Calculated properties

| compound | space group | method | calculated lowest direct bandgap [eV] |
|---|---|---|---|
| Li2AlCrO4 | R-3m, no. 166 | r²SCAN+U | 3.65 |